Simulation summary

- monoclinic Ag₂HgSSnTe₃ (Cm), pressurized to 4 GPa: PET-OMat-S (machine-learned potential) cell volume per atom 29.2 Å³/atom
- rhombohedral AcF₆Ga (R3̄m): DFT (r2SCAN) (remark: doubtful) direction-averaged hole mass mh (harmonic mean) 2.636 m0